Calculated properties

Within HSE06, Mg2ZrN2 (space group P-3m1, #164) (-3% uniaxial deformation along [0001], cell otherwise fixed) (remark: without LO-TO splitting) is found to have a highest zone-center phonon of 530 cm-1.

Within LDA, NaBrCl2 (space group R-3m, #166) (remark: without LO-TO splitting) is found to have a highest zone-center phonon of 277 cm-1.